[PBEsol] CdGeO3 (R-3c): bulk modulus B0 = 198 GPa
[PBEsol] orthorhombic EuMg2Au intermetallic (Cmcm): bulk modulus B0 = 48 GPa
[MACE-MPA-0 (machine-learned potential)] cubic hafnium tin hydride (Hf3SnH) (Pm-3m): bulk modulus B0 = 146 GPa
[vdW-DF2] trigonal Li2SiF6 (P-31m): bulk modulus B0 = 70 GPa
[PET-OMAD-S (machine-learned potential)] orthorhombic gold gallium aluminum oxide (Au2GaAlO4) (Pmma): bulk modulus B0 = 175 GPa
[MACE-MPA-0 (machine-learned potential)] tetragonal barium strontium indium nitride (Ba2SrInN) (P4/mmm): bulk modulus B0 = 31 GPa
[MACE-MPA-0 (machine-learned potential)] tetragonal CaMg2Ni2 intermetallic (I4/mmm): bulk modulus B0 = 56 GPa
[rVV10] trigonal Re2SSeTe2 (P3m1): bulk modulus B0 = 40 GPa
[PET-OMat-S (machine-learned potential)] orthorhombic ZrPd6Pt2 intermetallic (Immm): bulk modulus B0 = 180 GPa
[MACE-MPA-0 (machine-learned potential)] HfFeIrZn (F-43m): bulk modulus B0 = 169 GPa
[MACE-MPA-0+D3(BJ) (machine-learned potential)] tetragonal Ca2GeSiN4 (I-4): bulk modulus B0 = 132 GPa
[PET-MAD-S 1.6 (machine-learned potential)] cubic Mg7Sn intermetallic (Fm-3m): bulk modulus B0 = 41 GPa
[PET-OMAD-S (machine-learned potential)] tetragonal AuAg2Zn intermetallic (P4/mmm): bulk modulus B0 = 121 GPa
[PBEsol] cubic Sc2AgSn intermetallic (Fm-3m): bulk modulus B0 = 87 GPa
[HSE06] cubic Zn3PdCu4 intermetallic (Im-3m): bulk modulus B0 = 120 GPa
[PBEsol] Cu2MgSiSeTe3 (Cm): bulk modulus B0 = 57 GPa
[PBEsol] TiNb2RuN4 (P-3m1): bulk modulus B0 = 320 GPa
[PET-OMat-S (machine-learned potential)] orthorhombic calcium zinc vanadium oxide (CaZnVO4) (Imma): bulk modulus B0 = 76 GPa
[r²SCAN] tetragonal lutetium bismuth vanadium oxide (LuBiV2O8) (I-4m2): bulk modulus B0 = 137 GPa
[PBEsol] Li2BeGeSe4 (I-4): bulk modulus B0 = 41 GPa
[PBEsol] orthorhombic zirconium lead oxide (ZrPbO4) (Cmmm): bulk modulus B0 = 169 GPa
[B3LYP] triclinic aluminum gallium selenide (AlGa3Se6) (P1): bulk modulus B0 = 27 GPa
[PET-OMAD-S (machine-learned potential)] KCdSbBr6 (P312): bulk modulus B0 = 13 GPa
[PBEsol] inverse perovskite SnSr3O: bulk modulus B0 = 49 GPa